bare, unpassivated (001) surface of the C54 polymorph of TiSi2, surface Ti atom (bonded to 8 Si, and to F of the adsorbate; level with the adsorbate-free surface's top heavy atom) beside intact adsorbed CHF3, adsorbed at an areal density of 0.64/nm² by r²SCAN+rVV10 (remark: the thin slab distorts; the surface is metastable, as it has a lower form) => Ti-Si bond length (min) 2.54 Å, d_max(Ti–Si) 2.90 Å, Ti(surface)-F(adsorbate) bond distance 2.28 Å